Simulation summary

At the r²SCAN+rVV10 level, a single Bi adatom on Al(100) shows a distance to the closest Al atom at the transition state for the easiest surface hop of 2.68 angstrom, a height above the topmost atom of the clean surface at the saddle point of the lowest-barrier hop of 2.07 angstrom and a magnitude of the adatom's Hirshfeld magnetic moment (spin only) at the easiest hop's transition state of 0.00 μB.